Sb8O11 (space group P3m1) | r²SCAN+rVV10 | formation enthalpy: -1.36 eV per atom